DFT results

The reaction O-H* + Ru(acac)3 → O-Ru(acac)2* + Hacac (Ru(acac)3 = tris(acetylacetonato)ruthenium) at a full inhibitor layer of (dimethylamino)trimethylsilane (bound by SiMe3(NMe2) + H* → SiC3H9* + C2H7N; 2.8 per nm²) on a-SiO2 with a surface OH coverage of 4.1 per nm² (10 Pa gas pressure, 1.45 nm² cell) was studied in transition-state theory on optB88-vdW//r2SCAN+rVV10 (remark: not checked against measurements; crowded by its periodic images; from a constrained structure, not a true saddle; one patch of a glass that a learned potential made; the final products' energy is unknown; the slab has a lower form; with estimated vibrations), where its log₁₀ of the net reaction rate per surface site (s⁻¹) at 150 °C, side reactions ignored equals -36.9, its log₁₀ of the net reaction rate per surface site (s⁻¹) at 250 °C, side reactions ignored equals -30.8 and its log₁₀ of the net reaction rate per surface site (s⁻¹) at 350 °C, side reactions ignored equals -26.6.